Measurements on UBi (tetragonal) find a density of 13.6 g/cm³.
Q: What does DFT (PBEsol) give for cubic uranium monobismuthide in No. 221?
A: The density is 14.00 g/cm³, the mean distance to the nearest neighbour is 3.254 Å, the lattice constant a is 3.757 Å and the mean distance from the Bi site to its 8 nearest neighbours is 3.254 Å.

Task: estimate the DFT (PBEsol) result for KAgRuCl6 in P312.
Answer: formation energy -0.86 eV/atom